Simulation summary

r²SCAN+rVV10 predicts that the etch step (*Si)2GeCl2 + HCl(g) → (*Si)GeCl3 + *SiH (HCl breaking the Ge-Si back bond; once the site has reacted with 1 HCl) on chlorine-passivated Si0.5Ge0.5(100)-2×1 surface with a single Cl bonded to every dimer atom (cleavage of the 2.43 Å bond of the Ge initially coordinated by Cl at 2.17 and 2.19 Å and Si at 2.41 and 2.43 Å, cell area 1.22 nm²) (remark: includes the strain of a crowded layer; one random arrangement of the alloy) has a product Ge-Cl bond length (new bond) of 2.15 Å and a product Si-H bond length (new bond) of 1.48 Å.